Simulation summary

We ran r2SCAN meta-GGA on C_O-La_Hf in baddeleyite-type hafnia (O site surrounded by 3 Hf atoms averaging 2.08 Å away, m_tot(q = +2) = 1 μB, m_tot(q = +1) = 2 μB, q = +2 not in its ground-state configuration) (remark: it has rearranged away from the named sites; one charge is never the lowest (negative U)) and found that its mass-weighted atomic displacement between the relaxed +2 and +1 charge states is 3.09 amu^½ Å and its maximum ionic displacement between the +2 and +1 charge states is 0.20 Å.